DFT results

Ru5GeSi4 [P4/mmm] / TM / average DOS within approximately ±0.2 eV of the Fermi level: 0.103 states/eV per atom
tetragonal La2Y2Ge2O [I4/mmm, no. 139], fixed La2Y2Sn2O cell / LAK (remark: doubtful: the average over energy may be far from the value at the Fermi level itself, and can even change the other way) / average DOS within approximately ±0.2 eV of the Fermi level: 1.029 states/eV per atom
trigonal Zr3SSeTe4 [P3m1, no. 156], biaxial ε_∥ = +2%, (0001) plane / DFT-HSE06 / average DOS within approximately ±0.2 eV of the Fermi level: 0.071 states/eV per atom
orthorhombic B3AlP3As [Amm2, no. 38], pressurized to 1.5 GPa / DFT (LDA) / average DOS within approximately ±0.2 eV of the Fermi level: 0.054 states/eV per atom
cubic MgRhZnGa [F-43m, no. 216] / DFT-PBEsol / average DOS within approximately ±0.2 eV of the Fermi level: 0.380 states/eV per atom / Fermi velocity averaged over the Fermi surface: 8.165 10⁵ m/s / elastic stiffness constant C11: 114.2 GPa / elastic stiffness constant C12: 122.8 GPa / elastic stiffness constant C44: 68.05 GPa / directionally averaged bare plasma frequency: 6.782 eV
tetragonal Y2NiAuC [P4/mmm, no. 123] / DFT-PBEsol / average DOS within approximately ±0.2 eV of the Fermi level: 0.646 states/eV per atom / Hill-averaged shear modulus G_H: 53.84 GPa / VRH Young's modulus: 140.6 GPa / elastic stiffness constant C11: 213.4 GPa / elastic stiffness constant C12: 50.70 GPa / elastic stiffness constant C13: 69.31 GPa
tetragonal YZnIn2 [P4/mmm, no. 123] / AM05 / average DOS within approximately ±0.2 eV of the Fermi level: 0.305 states/eV per atom / Fermi velocity averaged over the Fermi surface: 8.598 10⁵ m/s
VAu [Pmma] / optPBE-vdW / average DOS within approximately ±0.2 eV of the Fermi level: 1.119 states/eV per atom / Fermi velocity averaged over the Fermi surface: 2.490 10⁵ m/s
tetragonal Ta4CuGa [I422, no. 97] / DFT-PBEsol / average DOS within approximately ±0.2 eV of the Fermi level: 0.660 states/eV per atom / Hill-averaged shear modulus G_H: 111.1 GPa / VRH Young's modulus: 283.5 GPa / elastic stiffness constant C11: 324.1 GPa / elastic stiffness constant C12: 164.1 GPa / elastic stiffness constant C13: 139.8 GPa
L12 TiRh3 / HISS+SOC / average DOS within approximately ±0.2 eV of the Fermi level: 0.541 states/eV per atom / Fermi velocity averaged over the Fermi surface: 5.881 10⁵ m/s
orthorhombic AuF2 [Cmce, no. 64], -1% uniaxial deformation along [001] / HSE06+D3(BJ) / average DOS within approximately ±0.2 eV of the Fermi level: 0.280 states/eV per atom / ΔE vs. the undeformed cell: 0.100 meV atom⁻¹ / uniaxial stress (tension positive): -0.180 GPa
InGa3AsSb3 [R3m], -3% biaxial strain in the (0001) plane / DFT (LDA) / average DOS within approximately ±0.2 eV of the Fermi level: 0.092 states/eV per atom / ΔE vs. the undeformed cell: 19.57 meV atom⁻¹ / mean in-plane stress (negative in compression): -3.853 GPa
Zr2MgAl [Cmmm] / DFT-PBEsol / average DOS within approximately ±0.2 eV of the Fermi level: 0.813 states/eV per atom / Hill-averaged shear modulus G_H: 44.63 GPa / VRH Young's modulus: 114.8 GPa / directionally averaged bare plasma frequency: 3.928 eV / mean ρ_0 × λ over crystal directions: 13.71 10⁻¹⁶ Ω m² / polycrystalline Poisson's ratio ν (Hill average): 0.287
BaPdBiO6 [P312], on the lattice of BaPdSbO6 / rev-vdW-DF2 / average DOS within approximately ±0.2 eV of the Fermi level: 0.970 states/eV per atom
SrCa2AgN [P4/mmm] / DFT-r2SCAN / average DOS within approximately ±0.2 eV of the Fermi level: 0.549 states/eV per atom / directionally averaged bare plasma frequency: 3.441 eV / basal-plane Drude plasma energy ħω_p: 3.395 eV / c-axis Drude plasma frequency: 3.530 eV / mean ρ_0 × λ over crystal directions: 21.07 10⁻¹⁶ Ω m² / basal-plane ρλ: 21.82 10⁻¹⁶ Ω m²
hexagonal ZrV2B6 [P6/mmm, no. 191] / MS2 / average DOS within approximately ±0.2 eV of the Fermi level: 0.396 states/eV per atom